First-principles data

[HSE06 ΔSCF on r²SCAN+rVV10 geometries] HfO2(-111) (monoclinic, hydroxylated, 2.3 terminal OH nm⁻² + 2.3 bridging OH nm⁻²), N atom (in C6H18HfN3; bonded to 2 C and Hf, and to Hf of the surface; one of 2 alike) of reacted Hf(NMe2)4 (split into C6H18HfN3 (on Hf and O) and C2H7N (with H from the slab, with no bond to the surface)), coverage = 0.76/nm2 (remark: its lab check passed, but had no case like this; other products may be lower): BE(N 1s) relative to E_vac of the surface prior to adsorption (single-line experimental calibration) = 403.16 eV